Computed values

crystal, space group, system, theory, median free path (heat carriers) [nm], median speed (heat carriers) [km/s], median lifetime (heat carriers) [ps]
CaYO₄B, "Pnma, #62", absolute temperature 600 K, r²SCAN, 9.0, 3.1, 2.4